Computed values

Task: estimate the r²SCAN result for TiSnSi2O8 (P3m1) (remark: doubtful: it includes the strain energy of another functional's geometry).
Answer: formation energy from the elements -2.65 eV per atom

Q: What does MACE-MPA-0 (machine-learned potential) give for Ga3BNP3 (Amm2)?
A: The cell volume per atom is 16.0 Å³/atom.

Task: estimate the GGA-PBEsol result for tetragonal Cs$_{2}$PbSnCl$_{6}$ (P4/mmm).
Answer: calculated density 3.885 g cm⁻³, average distance from each atom to its closest neighbor 2.994 Å, unit-cell parameter a 7.856 Å, c lattice constant 5.570 Å and average distance from Cl to its 2 nearest neighbors 2.780 Å

Q: What does GGA-PBE give for a monoclinic MoP$_{2}$(100) slab (C2/m) (thickness t = 11.1 Å)?
A: The average distance from each atom to its closest neighbor is 2.414 Å, the geometric slab thickness excluding atomic radii is 9.383 Å and the shortest interatomic contact is 2.253 Å.

Task: estimate the SCAN result for P substituting for S in zinc-blende ZnS (F-43m) (1 in 16).
Answer: calculated largest E$_{g}$ near the Fermi energy 2.309 eV and calculated energy separation between the highest filled and lowest empty states 0.000 eV
Measurements on undoped ZnS (β, F-43m) find a band gap of 3.6 eV (0 K).

Task: estimate the HSE06@PBE result for the (001) surface of diamond cubic Si (Fd-3m) (20.4 Å film, hydrogen-capped).
Answer: electron affinity χ 3.71 eV

Q: What does GGA-PBEsol give for a rhombohedral ordered Ga$_{0.8}$Al$_{0.2}$P(11$\bar{2}$0) slab (R3m) (thickness t = 3.9 Å)?
A: The E$_{surf}$ is 0.73 J m-2.

Q: What does GGA-PBE give for a neutral H interstitial in KNa4Cl5 (Immm) (30-atom cell)?
A: The total magnetic moment per cell is 1 μ_B and the largest local spin magnetic moment μ$_{spin}$ is 0.226 μ_B.

Q: What does LDA give for a hexagonal Ca$_{3}$Ag$_{3}$P$_{2}$As(10$\bar{1}$0) slab (P$\bar{6}$2m) (thickness t = 18.1 Å)?
A: The electron work function is 2.64 eV.

Q: What does GGA-PBE give for trigonal Na$_{3}$Ta$_{2}$SbO$_{9}$ (P$\bar{3}$m1) (remark: doubtful: it includes the strain energy of another functional's geometry)?
A: The formation energy from the elements is -2.21 eV per atom.

Q: What does GGA-PBE give for a rhombohedral ordered Sc$_{0.75}$In$_{0.25}$N(11$\bar{2}$0) slab (R$\bar{3}$m) (thickness t = 6.4 Å)?
A: The electron affinity χ is 2.98 eV.

Q: What does r²SCAN give for a trigonal Sc$_{2}$InN$_{3}$(10$\bar{1}$0) slab (P$\bar{3}$m1) (thickness t = 8.5 Å)?
A: The electron affinity χ is 3.36 eV.

Q: What does r²SCAN give for a neutral germanium vacancy defect in orthorhombic HfGe$_{2}$SiO$_{8}$ (Cmmm) (24-atom supercell)?
A: The total magnetic moment per cell is 4 μ_B and the largest local spin magnetic moment μ$_{spin}$ is 0.599 μ_B.

Q: What does LDA give for a monoclinic Mg$_{5}$ZnO$_{6}$(100) slab (C2/m) (thickness t = 6.4 Å)?
A: The electron affinity χ is 2.47 eV.

Task: estimate the LDA result for C-site Cl (Cl_C) in Nb2WCN2 (P3m1, #156) (substitution level 1/4) (remark: doubtful: it includes the strain energy of another functional's geometry).
Answer: substitutional energy 3.21 eV

Task: estimate the r2SCAN+D3(BJ) result for a substitutional hydrogen impurity at the oxygen site (2-fold site) in tetragonal ordered SrHf$_{0.5}$Zr$_{0.5}$O$_{3}$ (I4/m) (substituted fraction x = 1/18).
Answer: substitutional energy 6.57 eV

Q: What does r²SCAN give for epsilon-Au$_{3}$In?
A: The DOS within ~0.4 eV of E$_{F}$ is 0.292 states/eV per atom.

Task: estimate the r²SCAN result for FeB-type HfSi (Pnma).
Answer: DOS within ~0.4 eV of E$_{F}$ 0.254 states/eV per atom

Task: estimate the GGA-PBEsol result for a neutral nitrogen vacancy defect (site 1 of 6) in monoclinic HfZr$_{2}$N$_{3}$ (Cm) (36-atom supercell, referenced to the pure elements).
Answer: defect formation energy 3.58 eV

Task: estimate the GGA-PBEsol result for a rutile RuO$_{2}$(100) slab (thickness t = 11.2 Å).
Answer: average distance from each atom to its closest neighbor 1.918 Å, geometric slab thickness excluding atomic radii 10.89 Å and shortest interatomic contact 1.888 Å

Q: What does GGA-PBE give for a neutral Ga vacancy in GaAlP2 (P3m1) (36-atom cell, from the pure elements)?
A: The defect formation energy is 4.38 eV.

Task: estimate the LDA result for a rutile TiO$_{2}$(001) slab (P4$_{2}$/mnm) (thickness t = 8.8 Å).
Answer: E$_{surf}$ 1.53 J m-2
In the lab, TiO2 (rutile, P42/mnm) shows a mean surface energy of 2.2 J/m² (calorimetry).

Q: What does GGA-PBEsol give for a monoclinic AlBN$_{2}$(010) slab (Cm) (thickness t = 5.4 Å)?
A: The ionization energy is 5.11 eV.

Task: estimate the LDA result for Hf substituting for Y in La3YAs4 (I4/mmm) (1 in 4).
Answer: substitutional energy 1.40 eV

Task: estimate the GGA-PBE result for the (100) surface of ZrCuSiAs (P4/nmm) (5.5 Å film).
Answer: DOS within ~0.2 eV of E$_{F}$ 0.618 states/eV per atom

Q: What does r²SCAN give for monoclinic ordered In$_{0.5}$Al$_{0.5}$P$_{0.75}$As$_{0.25}$ (Cm)?
A: The calculated density is 3.983 g cm⁻³, the average distance from each atom to its closest neighbor is 2.432 Å, the unit-cell parameter a is 13.42 Å, the b-axis lattice constant is 4.047 Å, the c lattice constant is 7.040 Å and the β (conventional cell) is 100.0 degrees.

Q: What does HSEsol give for a rhombohedral As$_{3}$P(10$\bar{1}$1) slab (R$\bar{3}$m) (thickness t = 5.4 Å)?
A: The calculated minimum direct band gap is 0.503 eV.

Q: What does GGA-PBEsol give for monoclinic ordered In$_{0.2}$Ga$_{0.8}$Sb (Cm)?
A: The calculated density is 5.580 g cm⁻³, the average distance from each atom to its closest neighbor is 2.659 Å and the average distance from Ga to its 4 nearest neighbors is 2.666 Å.

Task: estimate the GGA-PBEsol result for an orthorhombic SnSi$_{5}$(010) slab (Imm2) (11.9-Å-thick slab passivated with hydrogen).
Answer: ionization energy 4.27 eV

Task: estimate the r²SCAN result for a substitutional tin impurity at the boron site in a sheet of BN (substituted fraction x = 1/16).
Answer: unit-cell parameter a 2.511 Å, z$_{max}$ − z$_{min}$ of the atomic positions 1.943 Å, ⟨d⟩ from the doped site to its 3 NNs 2.006 Å and relative change in area per atom 0.766 %

Task: estimate the optB88-vdW result for rhombohedral ordered GaP$_{0.2}$As$_{0.8}$ (R3m).
Answer: hole effective mass (harmonic mean over directions) 0.086 m_e

Task: estimate the GGA-PBEsol result for a neutral palladium vacancy defect in orthorhombic PdSeS (Pca2$_{1}$) (24-atom supercell).
Answer: calculated energy separation between the highest filled and lowest empty states 0.000 eV